Simulation summary

1. Magnéli phase V₉O₁₇: r2SCAN+U (remark: the magnetic order is undecided) total magnetic moment per atom 0.42 Bohr magnetons per atom
2. YHgIn (space group P6₃mc): DFT-r2SCAN total magnetic moment per atom 0.00 Bohr magnetons per atom